Computed values

## γ-titanium aluminide (space group P4/mmm), lattice fixed to that of TiGa
rSCAN results
density of states within about 0.2 eV of the Fermi level: 0.787 states/eV per atom
mean Fermi velocity: 4.108 10⁵ m/s

## NbSiC2 (space group P63mc)
AM05 results
density of states within about 0.2 eV of the Fermi level: 0.420 states/eV per atom

## Ge3C (space group P2/m)
r²SCAN results
density of states within about 0.2 eV of the Fermi level: 0.131 states/eV per atom

## PdTaNbSe6 (space group Cm), under biaxial strain of -0.75% in the (001) plane
LDA results
density of states within about 0.2 eV of the Fermi level: 0.179 states/eV per atom

## Nb2W5 (space group C2/m), +2% uniaxial strain along [100], other dimensions held
PBE results
density of states within about 0.2 eV of the Fermi level: 0.433 states/eV per atom

## Co2PtCu (space group Cm)
PBEsol results
density of states within about 0.2 eV of the Fermi level: 1.115 states/eV per atom
mean Fermi velocity: 2.593 10⁵ m/s
spin polarisation near the Fermi level: -66.97 %
largest spin moment on one atom: 1.766 μB

## MoN (space group P63/mmc)
LDA results
density of states within about 0.2 eV of the Fermi level: 0.383 states/eV per atom

## TaMoSe4 (space group P-6m2), ε_[11-20] = -0.8%, uniaxial
r²SCAN+rVV10 results
density of states within about 0.2 eV of the Fermi level: 0.406 states/eV per atom